According to r2SCAN+U+rVV10, AgPbMnBr6 (P312) has a net magnetic moment of 0.45 μB per atom.